* YInHfTe<sub>5</sub> [Pm]: r2SCAN+rVV10 volumetric mass density 6.13 g/cm3, E<sub>hull</sub> (compound itself excluded from the hull) 56 meV/atom, E<sub>coh</sub> per atom 4.24 eV per atom
* Co<sub>3</sub>Rh<sub>4</sub>Sb [P4/mmm]: r2SCAN volumetric mass density 10.83 g/cm3, E<sub>coh</sub> per atom 4.87 eV per atom, N(E<sub>F</sub>) 0.467 per eV per atom
* BaHfAl [Pmmn]: PBEsol volumetric mass density 6.00 g/cm3, N(E<sub>F</sub>) 0.93 per eV per atom
* Ga<sub>4</sub>Si<sub>5</sub>O<sub>15</sub> [C2], no spin: r2SCAN volumetric mass density 3.45 g/cm3, E<sub>coh</sub> per atom 5.81 eV per atom
* HfMnZn2 [Fm-3m]: r2SCAN volumetric mass density 9.59 g/cm3, E<sub>hull</sub> (compound itself excluded from the hull) 72 meV/atom, E<sub>coh</sub> per atom 3.29 eV per atom, N(E<sub>F</sub>) 0.49 per eV per atom
* BeSn<sub>2</sub>N<sub>2</sub> [P-4m2]: r2SCAN+rVV10 volumetric mass density 6.29 g/cm3, E<sub>hull</sub> (compound itself excluded from the hull) 600 meV/atom, E<sub>coh</sub> per atom 3.91 eV per atom
* AcFeGe<sub>2</sub> [Cmcm]: r2SCAN volumetric mass density 8.13 g/cm3, E<sub>coh</sub> per atom 4.48 eV per atom, N(E<sub>F</sub>) 0.242 per eV per atom
* Ti<sub>2</sub>ON<sub>2</sub> [C2/c]: r2SCAN volumetric mass density 4.48 g/cm3, E<sub>hull</sub> (compound itself excluded from the hull) 112 meV/atom, E<sub>coh</sub> per atom 6.44 eV per atom
* Li2CuSiO4 [C2/c]: r2SCAN volumetric mass density 3.46 g/cm3, E<sub>hull</sub> (compound itself excluded from the hull) 48 meV/atom, E<sub>coh</sub> per atom 5.08 eV per atom
* Ca<sub>2</sub>MgO<sub>3</sub> [Cmcm], no spin: r2SCAN volumetric mass density 3.38 g/cm3, E<sub>coh</sub> per atom 5.42 eV per atom
* InAlNbTe<sub>5</sub> [P2<sub>1</sub>]: r2SCAN+rVV10 volumetric mass density 5.49 g/cm3, E<sub>hull</sub> (compound itself excluded from the hull) 25 meV/atom, E<sub>coh</sub> per atom 3.69 eV per atom, N(E<sub>F</sub>) 0.11 per eV per atom
* AlSi<sub>2</sub>C<sub>2</sub>N [P6<sub>3</sub>mc]: r2SCAN volumetric mass density 3.23 g/cm3, E<sub>hull</sub> (compound itself excluded from the hull) 35 meV/atom, E<sub>coh</sub> per atom 6.20 eV per atom
* MgFeCu2 [I-4m2]: r2SCAN volumetric mass density 6.46 g/cm3, E<sub>hull</sub> (compound itself excluded from the hull) 306 meV/atom, E<sub>coh</sub> per atom 3.33 eV per atom, N(E<sub>F</sub>) 0.34 per eV per atom
* BeMn8SiB10O24Te2 [P-4]: r2SCAN+U volumetric mass density 3.96 g/cm3, E<sub>hull</sub> (compound itself excluded from the hull) 26 meV/atom
* Cd<sub>4</sub>O<sub>3</sub>Te [P-43m]: r2SCAN volumetric mass density 6.54 g/cm3, E<sub>hull</sub> (compound itself excluded from the hull) 226 meV/atom, E<sub>coh</sub> per atom 2.74 eV per atom, N(E<sub>F</sub>) 0.03 per eV per atom
* Ru<sub>3</sub>Pt<sub>3</sub>Ga [P3m1]: r2SCAN volumetric mass density 15.84 g/cm3, E<sub>hull</sub> (compound itself excluded from the hull) 52 meV/atom, E<sub>coh</sub> per atom 5.76 eV per atom, N(E<sub>F</sub>) 0.62 per eV per atom
* YZnGaO<sub>4</sub> [P4<sub>1</sub>22]: r2SCAN volumetric mass density 5.66 g/cm3, E<sub>hull</sub> (compound itself excluded from the hull) 144 meV/atom, E<sub>coh</sub> per atom 5.32 eV per atom
* TaNb<sub>2</sub>C<sub>3</sub> [P6<sub>3</sub>/mcm]: r2SCAN volumetric mass density 9.98 g/cm3, E<sub>hull</sub> (compound itself excluded from the hull) 6 meV/atom, E<sub>coh</sub> per atom 7.94 eV per atom, N(E<sub>F</sub>) 0.21 per eV per atom
* BaMn<sub>2</sub>Cr<sub>2</sub>F<sub>12</sub> [P-4m2]: r2SCAN volumetric mass density 3.71 g/cm3, E<sub>coh</sub> per atom 4.75 eV per atom
* Ta<sub>3</sub>B [Pmmn]: r2SCAN volumetric mass density 15.66 g/cm3, E<sub>hull</sub> (compound itself excluded from the hull) 24 meV/atom, E<sub>coh</sub> per atom 7.96 eV per atom, N(E<sub>F</sub>) 0.64 per eV per atom
* Ti6Ge [Cmcm]: r2SCAN volumetric mass density 5.15 g/cm3, E<sub>hull</sub> (compound itself excluded from the hull) 43 meV/atom, E<sub>coh</sub> per atom 4.81 eV per atom, N(E<sub>F</sub>) 0.64 per eV per atom
* Ba<sub>6</sub>Si<sub>2</sub>OS [P2<sub>1</sub>/c]: r2SCAN+rVV10 volumetric mass density 4.48 g/cm3, E<sub>coh</sub> per atom 4.19 eV per atom
* Nb<sub>2</sub>OTe<sub>2</sub> [P2/m]: r2SCAN+rVV10 volumetric mass density 6.68 g/cm3, E<sub>hull</sub> (compound itself excluded from the hull) 87 meV/atom, E<sub>coh</sub> per atom 5.44 eV per atom, N(E<sub>F</sub>) 0.39 per eV per atom
* Mn3InAl5 [Amm2]: r2SCAN volumetric mass density 4.84 g/cm3, E<sub>hull</sub> (compound itself excluded from the hull) 56 meV/atom, E<sub>coh</sub> per atom 3.53 eV per atom, N(E<sub>F</sub>) 0.37 per eV per atom
* K<sub>2</sub>AgCuF<sub>6</sub> [P2<sub>1</sub>/c]: r2SCAN+U+rVV10 volumetric mass density 4.20 g/cm3, E<sub>hull</sub> (compound itself excluded from the hull) 6 meV/atom
* K<sub>2</sub>TlBi<sub>2</sub>F<sub>10</sub> [P4/mbm]: r2SCAN volumetric mass density 5.96 g/cm3, E<sub>hull</sub> (compound itself excluded from the hull) 34 meV/atom, E<sub>coh</sub> per atom 3.75 eV per atom
* Ga<sub>4</sub>SnSb<sub>2</sub>Te [I-42m]: r2SCAN+rVV10 volumetric mass density 5.51 g/cm3, E<sub>hull</sub> (compound itself excluded from the hull) 21 meV/atom, E<sub>coh</sub> per atom 3.15 eV per atom
* Ba<sub>3</sub>InGaP<sub>4</sub> [P2<sub>1</sub>2<sub>1</sub>2<sub>1</sub>], no spin: r2SCAN volumetric mass density 4.64 g/cm3, E<sub>coh</sub> per atom 3.78 eV per atom
* Ti<sub>3</sub>CrC [P2<sub>1</sub>/m]: r2SCAN volumetric mass density 4.92 g/cm3, E<sub>coh</sub> per atom 5.43 eV per atom, N(E<sub>F</sub>) 0.636 per eV per atom
* MnN [F-43m]: r2SCAN volumetric mass density 5.22 g/cm3, E<sub>coh</sub> per atom 4.45 eV per atom, N(E<sub>F</sub>) 0.695 per eV per atom
* MnFeN<sub>2</sub> [I-42d]: r2SCAN volumetric mass density 5.35 g/cm3, E<sub>coh</sub> per atom 4.69 eV per atom, N(E<sub>F</sub>) 0.342 per eV per atom
* NdTi<sub>5</sub>Sb [I4mm]: r2SCAN volumetric mass density 5.81 g/cm3, E<sub>hull</sub> (compound itself excluded from the hull) 273 meV/atom, N(E<sub>F</sub>) 0.83 per eV per atom